Calculations on a stack of monoclinic HfO2(010) between Mo(110) electrodes (interface no. 2) with DFT (r2SCAN) (remark: one small model of the interface; the same calculation in HSE06 failed its lab check) yield a conduction band offset between the metal Fermi level and the oxide, E_CBM − E_F of 1.14 eV.
Calculations on a W/a-Al2O3/W metal–insulator–metal (MIM) stack with (110) electrode faces (interface no. 1) with DFT-PBEsol (remark: one small model of the interface; the same calculation in HSE06 failed its lab check) yield a conduction band offset between the metal Fermi level and the oxide, E_CBM − E_F of 0.75 eV.
Calculations on a Pt/a-Al2O3/Pt metal–insulator–metal (MIM) stack with (111) electrode faces (interface no. 2) with DFT-PBEsol (remark: one small model of the interface; the same calculation in HSE06 failed its lab check) yield a conduction band offset between the metal Fermi level and the oxide, E_CBM − E_F of 1.65 eV.
Calculations on a stack of amorphous SiO2 between W(110) electrodes with 1.8 extra O atoms/nm² (interface no. 2) with hybrid DFT (HSE06) (remark: one small model of the interface; this method failed its lab check) yield a conduction band offset between the metal Fermi level and the oxide, E_CBM − E_F of 2.91 eV.
Calculations on a MIM capacitor stack with an amorphous HfO2 dielectric and TaN(001) electrodes (interface no. 2) with hybrid DFT (HSE06) (remark: one small model of the interface; this method failed its lab check) yield a conduction band offset between the metal Fermi level and the oxide, E_CBM − E_F of 1.11 eV.
Calculations on a stack of amorphous HfO2 between TiN(001) electrodes (interface 2) with hybrid DFT (HSE06) (remark: one small model of the interface; this method failed its lab check) yield a conduction band offset between the metal Fermi level and the oxide, E_CBM − E_F of 1.01 eV.
With DFT-PBEsol, we obtain for a W/a-HfO2/W metal–insulator–metal (MIM) stack with (110) electrode faces (interface no. 1) (remark: one small model of the interface; the same calculation in HSE06 failed its lab check) a conduction band offset between the metal Fermi level and the oxide, E_CBM − E_F of 1.01 eV.
With LAK, we obtain for a stack of amorphous SiO2 between Mo(110) electrodes with 1.8 extra O atoms/nm² (interface no. 2) (remark: one small model of the interface; the same calculation in HSE06 failed its lab check) a conduction band offset between the metal Fermi level and the oxide, E_CBM − E_F of 2.32 eV.
With DFT-PBEsol, we obtain for a stack of amorphous HfO2 and amorphous SiO2 between TiN(001) electrodes with 1.7 more O per nm² (interface 2 (with the amorphous SiO2)) (remark: one small model of the interface; the same calculation in HSE06 failed its lab check) a conduction band offset between the metal Fermi level and the oxide, E_CBM − E_F of 2.53 eV.
Calculations on a stack of amorphous SiO2 between Ru(0001) electrodes with 1.1 extra O atoms/nm² (interface no. 2) with LAK (remark: one small model of the interface; the same calculation in HSE06 failed its lab check) yield a conduction band offset between the metal Fermi level and the oxide, E_CBM − E_F of 2.71 eV.
With DFT (r2SCAN), we obtain for a stack of monoclinic HfO2(010) between Pt(111) electrodes (interface 1) (remark: one small model of the interface; the same calculation in HSE06 failed its lab check) a conduction band offset between the metal Fermi level and the oxide, E_CBM − E_F of 2.26 eV.